Calculated properties

MgZnGeO4 [Cm] | PBEsol | energy of formation -1.89 eV/atom
copper cadmium tin selenide (Cu2CdSnSe4) [Aem2] | PET-OMAD-S (machine-learned potential) | energy of formation -0.28 eV/atom